Simulation summary

Compound	Symmetry	Case	Functional	Remark	Result
Mg8In3	C2/m, No. 12	-	r2SCAN meta-GGA	-	shortest distance between two atoms 3.080 Å
HgZn2S2Se	R3m	(11-20) surface, 7.9 Å film	HSE06 hybrid DFT	-	ionization energy 6.25 eV
Zr4TiIn3	I4/mmm, No. 139	(100)-oriented surface, 10.8 Å film	DFT-LDA	-	work function 4.09 eV
BaPd2Au	R-3m, No. 166	-	DFT (PBEsol)	-	lowest optical phonon at the zone centre (negative if imaginary) 39.26 cm⁻¹
Ba2ThAg2Se5	C2/m, No. 12	-	r2SCAN+SOC	-	hole mass (harmonic mean over directions) 0.582 m_e
BaSr4O5	C2/m, No. 12	(010)-oriented surface, 3.7 Å film	HSE06 hybrid DFT	-	mean distance to the nearest neighbour 2.295 Å; distance between the film's outermost nuclei 2.248 Å; shortest distance between two atoms 2.279 Å
Ti2Ta2Ru3Cu	R3m	(11-20) surface, 8.7 Å film	HSE06 hybrid DFT	-	calculated band gap 0.00 eV
BaTiS4	C2/c, No. 15	(001)-oriented surface, 13.9 Å film	r2SCAN+D3(BJ)	-	surface energy 0.41 J/m²
Ti3TaSn2	P-3m1, No. 164	(10-10)-oriented surface, 4.0 Å film	r2SCAN+SOC	-	work function 4.45 eV
Ga2Al3P3Sb2	Imm2	(100) surface, 8.1 Å film	WC	-	ionization energy 5.16 eV
TaIrSi	Pnma, No. 62	(001)-oriented surface, 10.9 Å film	DFT-LDA	doubtful: it includes the strain energy of another functional's geometry	surface energy 3.26 J/m²
WIr2Ga	-	slab model of the (110) surface, about 10 Å thick, with Sn for the outermost Ga	DFT (PBEsol)	-	work function 4.52 eV
Ta3VPt8Ni4	I222, No. 23	-	r2SCAN meta-GGA	-	volume 14.3 Å³ per atom
WSe3O12	R-3	-	r2SCAN meta-GGA	-	volume 10.2 Å³ per atom
Sc2Rh3Sn2	R3m	Bi substituting for Sn (11-fold site), 1 in 8	DFT (PBEsol)	-	density of states within about 0.4 eV of the Fermi level 0.368 states/eV per atom
TbAgTe2	P-421m	-	PET-OMat-S (machine-learned potential)	not the ground state	volume 30.1 Å³ per atom